DFT results

MS0 run on (100)-oriented Co3 Mo1 surface (space group Pmmn, No. 59), 8.0 Å thick film (remark: doubtful) finished: WF = 4.83 eV
DFT-LDA run on (101)-oriented Ag1 La3 Mg2 surface (space group P4/mmm, No. 123), 11.0 Å thick film finished: theoretical E_g = 0.00 eV
rVV10 run on (10-11)-oriented Mg1 P1 Sn1 surface (space group R-3m, No. 166), 7.6 Å thick film finished: WF = 4.27 eV
PBEsol0 run on Mg3 O8 Sn5 (space group P4mm, No. 99), Ge on the Sn site (site 1 of 4), sublattice concentration 1/10 finished: theoretical largest eigenvalue gap in the neighborhood of the Fermi level = 2.416 eV, theoretical E_LUMO − E_HOMO = 2.416 eV
GGA-PBEsol run on Al1 H6 Li1 Rb2 (space group P-3m1, No. 164), neutral F in an interstitial position, supercell of 60 atoms finished: theoretical largest eigenvalue gap in the neighborhood of the Fermi level = 1.903 eV, theoretical E_LUMO − E_HOMO = 0.198 eV
HSE run on aluminum antimonide, Fe on the Al site, sublattice concentration 1/27 (remark: doubtful) finished: theoretical largest eigenvalue gap in the neighborhood of the Fermi level = 0.741 eV, theoretical E_LUMO − E_HOMO = 0.741 eV; vs measured: undoped AlSb (F-43m): band gap 1.6 eV (300 K)
DFT-LDA run on (110)-oriented Ag1 Cu5 surface (space group P4/mmm, No. 123), 5.6 Å thick film finished: theoretical E_g = 0.00 eV
SCAN run on Ca1 P3 Rh4 (space group P4/mmm, No. 123), neutral P antisite on the Ca site, 32-atom supercell, referenced to the pure elements (remark: doubtful: it includes the strain energy of another functional's geometry) finished: formation energy = 4.09 eV
GGA-PBEsol run on Cu3 In4 Mn1 (space group I4/mmm, No. 139) finished: ΔH_f = 0.13 eV per atom
r²SCAN run on Ge6 Si1 Sn1 (space group I-4, No. 82) finished: ΔH_f = 0.03 eV per atom
SevenNet-l3i5+D3(BJ) (machine-learned potential) run on Ge2 N8 Si1 Sn3 (space group Cm, No. 8) finished: modulus of rigidity (Hill average) = 102.9 GPa, isotropic Young's modulus in the Voigt–Reuss–Hill (VRH) scheme = 264.1 GPa, highest Gamma-point phonon wavenumber of the calculated cell = 797.0 cm-1, mixing enthalpy with respect to Imm2 Sn3Ge3N8 and Imm2 Sn3Si3N8 = -10.17 meV per atom, Poisson's ratio (Voigt–Reuss–Hill average) = 0.283, empirically estimated Vickers hardness = 15.54 GPa
PBEsol+DMFT run on Co1 Ga1 Hf1 Ni1 (space group F-43m, No. 216), Al on the Ga site, sublattice concentration 1/8 finished: largest persistent d-electron local moment in the paramagnet = 0.504 Bohr magnetons, maximum instantaneous local moment of a d shell = 1.464 Bohr magnetons
AM05 run on La3In2Ge (space group P-3m1), (10-10) surface, 18.6 Å film (remark: doubtful: it includes the strain energy of another functional's geometry) finished: γ_surf = 0.97 J m⁻²
rVV10 run on (110)-oriented Au1 Cu2 Rh1 surface (space group P4/mmm, No. 123), 3.9 Å thick film finished: density of states within about 0.2 eV of the Fermi energy = 1.452 states/eV per atom
AK13 run on Pd1 Pt1 S4 (space group P21/c, No. 14) finished: theoretical largest eigenvalue gap in the neighborhood of the Fermi level = 0.696 eV, theoretical E_LUMO − E_HOMO = 0.696 eV
r²SCAN run on Mg3 Pt7 (space group C2/m, No. 12) finished: ΔH_f = -0.66 eV per atom
PET-MAD-S 1.6 (machine-learned potential) run on A15 trimolybdenum silicide (space group Pm-3n, No. 223), vanadium on the Si site, sublattice concentration 1/8 finished: substitution energy = 1.34 eV
r²SCAN run on Ba2FeTaO6 (space group Fm-3m), neutral Fe-on-Ta antisite, 40-atom cell, from the pure elements (remark: not the ground state) finished: formation energy = 7.44 eV
TASK run on Ca2Ta2O7 (space group Fd-3m), Au substituting for Ca, 1 in 8 finished: total magnetic moment per cell = 1 Bohr magnetons, largest local spin magnetic moment μ_spin = 0.596 Bohr magnetons
rSCAN run on Al1 B3 N2 P2 (space group Cm, No. 8), 2D sheet, N = 2 layers (remark: doubtful) finished: IP = 5.55 eV
AM05 run on Au2 Ba1 La1 Zn2 (space group P-3m1, No. 164), Ga on the Zn site, sublattice concentration 1/8 finished: density of states within about 0.4 eV of the Fermi energy = 0.698 states/eV per atom
r²SCAN run on Ti2TaAlC2 (space group P-3m1) finished: density of states within about 0.4 eV of the Fermi energy = 0.326 states/eV per atom
OFR2 run on Ag3 Au12 Ga1 (space group P4/mmm, No. 123) finished: density of states within about 0.4 eV of the Fermi energy = 0.318 states/eV per atom
HISS run on (10-10)-oriented C1 Hf2 Zn1 surface (space group P63/mmc, No. 194), 14.0 Å thick film finished: density of states within about 0.2 eV of the Fermi energy = 0.413 states/eV per atom